First-principles data

Q: What does PET-MAD-S 1.6 (machine-learned potential) give for ε-titanium monoxide ((10-10) in-plane biaxial strain of -2.4%)?
A: The lowest optical phonon at the zone centre (negative if imaginary) is 273.5 cm⁻¹.